Simulation summary

crystal  symmetry  case  functional  density of states at the Fermi level [states/(eV atom)]
RhAl  Pm-3m  randomly placed Al vacancies, 11.8 per 100 lattice sites, or 24% of the Al sites  LDA on PBEsol geometries  0.43